First-principles data

Sr2CoPdN (P4/mmm) was studied in r²SCAN, where its ε2 at 0.5 eV excluding the intraband (Drude) term equals 17, its ε2 at 0.75 eV excluding the intraband (Drude) term equals 23, its ε2 at 1 eV excluding the intraband (Drude) term equals 24, its ε2 at 1.25 eV excluding the intraband (Drude) term equals 13, its ε2 at 1.5 eV excluding the intraband (Drude) term equals 13 and its ε2 at 2 eV excluding the intraband (Drude) term equals 16.

Within r²SCAN, orthorhombic TaIr₂Si (No. 63) is found to have an ε2 at 3 eV excluding the intraband (Drude) term of 22 and an ε2 at 5 eV excluding the intraband (Drude) term of 10.

orthorhombic GaCu₅Pt₂ (No. 55) was studied in r²SCAN, where its ε2 at 3 eV excluding the intraband (Drude) term equals 9.8 and its ε2 at 5 eV excluding the intraband (Drude) term equals 5.5.

monoclinic Au₃LaSi₂ (No. 12) was studied in r²SCAN, where its ε2 at 3 eV excluding the intraband (Drude) term equals 12 and its ε2 at 5 eV excluding the intraband (Drude) term equals 8.3.

orthorhombic ordered Hf₀.₅Ti₀.₅B₂ (No. 71) was studied in r²SCAN, where its ε2 at 0.5 eV excluding the intraband (Drude) term equals 29, its ε2 at 0.75 eV excluding the intraband (Drude) term equals 34, its ε2 at 1 eV excluding the intraband (Drude) term equals 35, its ε2 at 1.25 eV excluding the intraband (Drude) term equals 33, its ε2 at 1.5 eV excluding the intraband (Drude) term equals 28 and its ε2 at 2 eV excluding the intraband (Drude) term equals 22.

tetragonal Ga₄Ni₂Co (No. 139) was studied in r²SCAN, where its ε2 at 0.5 eV excluding the intraband (Drude) term equals 21, its ε2 at 0.75 eV excluding the intraband (Drude) term equals 17, its ε2 at 1 eV excluding the intraband (Drude) term equals 17, its ε2 at 1.25 eV excluding the intraband (Drude) term equals 11, its ε2 at 1.5 eV excluding the intraband (Drude) term equals 11 and its ε2 at 2 eV excluding the intraband (Drude) term equals 13.

Within r²SCAN, tetragonal In₇Pt₂Zr (No. 139) is found to have an ε2 at 3 eV excluding the intraband (Drude) term of 17 and an ε2 at 5 eV excluding the intraband (Drude) term of 6.5.

Within r²SCAN, orthorhombic Ru₂BaGe₂ (No. 70) is found to have an ε2 at 0.5 eV excluding the intraband (Drude) term of 37, an ε2 at 0.75 eV excluding the intraband (Drude) term of 29, an ε2 at 1 eV excluding the intraband (Drude) term of 25, an ε2 at 1.25 eV excluding the intraband (Drude) term of 18, an ε2 at 1.5 eV excluding the intraband (Drude) term of 15 and an ε2 at 2 eV excluding the intraband (Drude) term of 17.

Within r²SCAN, tetragonal Hf₄CN (No. 109) is found to have an ε2 at 0.5 eV excluding the intraband (Drude) term of 31, an ε2 at 0.75 eV excluding the intraband (Drude) term of 18, an ε2 at 1 eV excluding the intraband (Drude) term of 19, an ε2 at 1.25 eV excluding the intraband (Drude) term of 16, an ε2 at 1.5 eV excluding the intraband (Drude) term of 16 and an ε2 at 2 eV excluding the intraband (Drude) term of 13.

tetragonal Ag₄La₃P₄O₂ (No. 139) was studied in r²SCAN, where its ε2 at 0.5 eV excluding the intraband (Drude) term equals 17, its ε2 at 0.75 eV excluding the intraband (Drude) term equals 15, its ε2 at 1 eV excluding the intraband (Drude) term equals 9.7, its ε2 at 1.25 eV excluding the intraband (Drude) term equals 2.5, its ε2 at 1.5 eV excluding the intraband (Drude) term equals 1.3 and its ε2 at 2 eV excluding the intraband (Drude) term equals 8.2.

Ca3Ni4Zn4 (I-43m) was studied in r²SCAN, where its ε2 at 0.5 eV excluding the intraband (Drude) term equals 87, its ε2 at 0.75 eV excluding the intraband (Drude) term equals 41, its ε2 at 1 eV excluding the intraband (Drude) term equals 43, its ε2 at 1.25 eV excluding the intraband (Drude) term equals 29, its ε2 at 1.5 eV excluding the intraband (Drude) term equals 19 and its ε2 at 2 eV excluding the intraband (Drude) term equals 11.

Within r²SCAN, tetragonal RuNi₃Ti₈ (No. 123) is found to have an ε2 at 3 eV excluding the intraband (Drude) term of 18 and an ε2 at 5 eV excluding the intraband (Drude) term of 9.5.

tetragonal Nb₆Ta (No. 139) was studied in r²SCAN, where its ε2 at 3 eV excluding the intraband (Drude) term equals 19 and its ε2 at 5 eV excluding the intraband (Drude) term equals 23.

Within r²SCAN, hexagonal In₃Ag₂RhMg₃ (No. 189) is found to have an ε2 at 3 eV excluding the intraband (Drude) term of 14 and an ε2 at 5 eV excluding the intraband (Drude) term of 3.7.

Within r²SCAN, MoRh2Al8 (Immm) is found to have an ε2 at 3 eV excluding the intraband (Drude) term of 18 and an ε2 at 5 eV excluding the intraband (Drude) term of 16.

rhombohedral Pt₃Ca₂Ge (No. 166) was studied in r²SCAN, where its ε2 at 0.5 eV excluding the intraband (Drude) term equals 72, its ε2 at 0.75 eV excluding the intraband (Drude) term equals 54, its ε2 at 1 eV excluding the intraband (Drude) term equals 35, its ε2 at 1.25 eV excluding the intraband (Drude) term equals 22, its ε2 at 1.5 eV excluding the intraband (Drude) term equals 19 and its ε2 at 2 eV excluding the intraband (Drude) term equals 16.

Within r²SCAN, orthorhombic Y₄LaP₅ (No. 71) is found to have an ε2 at 3 eV excluding the intraband (Drude) term of 8.9 and an ε2 at 5 eV excluding the intraband (Drude) term of 9.1.

BaMg3 (Fm-3m) was studied in r²SCAN, where its ε2 at 3 eV excluding the intraband (Drude) term equals 8.3 and its ε2 at 5 eV excluding the intraband (Drude) term equals 2.3.

Within r²SCAN, orthorhombic InLa₂N (No. 63) is found to have an ε2 at 0.5 eV excluding the intraband (Drude) term of 28, an ε2 at 0.75 eV excluding the intraband (Drude) term of 25, an ε2 at 1 eV excluding the intraband (Drude) term of 21, an ε2 at 1.25 eV excluding the intraband (Drude) term of 19, an ε2 at 1.5 eV excluding the intraband (Drude) term of 18 and an ε2 at 2 eV excluding the intraband (Drude) term of 19.

monoclinic PtGeSe (No. 14) was studied in r²SCAN, where its ε2 at 0.5 eV excluding the intraband (Drude) term equals 0.02, its ε2 at 0.75 eV excluding the intraband (Drude) term equals 2.4, its ε2 at 1 eV excluding the intraband (Drude) term equals 7.0, its ε2 at 1.25 eV excluding the intraband (Drude) term equals 6.4, its ε2 at 1.5 eV excluding the intraband (Drude) term equals 6.8 and its ε2 at 2 eV excluding the intraband (Drude) term equals 19.

Within r²SCAN, tetragonal Ga₄CuBa₂Ge₃ (No. 115) is found to have an ε2 at 3 eV excluding the intraband (Drude) term of 17 and an ε2 at 5 eV excluding the intraband (Drude) term of 6.8.

orthorhombic WNb₁₁ (No. 71) was studied in r²SCAN, where its ε2 at 3 eV excluding the intraband (Drude) term equals 19 and its ε2 at 5 eV excluding the intraband (Drude) term equals 23.

monoclinic GaZn₂Y₂ (No. 12) was studied in r²SCAN, where its ε2 at 3 eV excluding the intraband (Drude) term equals 10 and its ε2 at 5 eV excluding the intraband (Drude) term equals 8.8.

Within r²SCAN, orthorhombic Al₅Y₃ (No. 63) is found to have an ε2 at 0.5 eV excluding the intraband (Drude) term of 73, an ε2 at 0.75 eV excluding the intraband (Drude) term of 47, an ε2 at 1 eV excluding the intraband (Drude) term of 38, an ε2 at 1.25 eV excluding the intraband (Drude) term of 25, an ε2 at 1.5 eV excluding the intraband (Drude) term of 18 and an ε2 at 2 eV excluding the intraband (Drude) term of 15.